DFT results

Calculations on a Fe-on-Co substitution (Fe_{Co}) in H4CoO2Cl2 (C2/m) (1 in 4) with DFT-PBEsol yield a substitution energy of -0.45 eV.